First-principles data

calcium iridium oxide (Ca$_2$IrO$_4$) [Cmce], P = 8 GPa by r2SCAN → lattice constant a 12.30 Å, lattice constant b 5.258 Å, lattice constant c 5.266 Å, density 6.559 g/cm³, mean distance to the nearest neighbour 2.054 Å, mean distance from the Ir site to its 6 nearest neighbours 1.977 Å
EuCd [Pnma] by PBEsol → net moment 3.67 μB per atom
PdIn intermetallic [Pm$\bar{3}$m], -3% (111) biaxial strain by LAK → volume 18.2 Å³ per atom
TiCu2Ga5 [I4/mmm] by LDA → density of states within about 0.2 eV of the Fermi level 0.309 states/eV per atom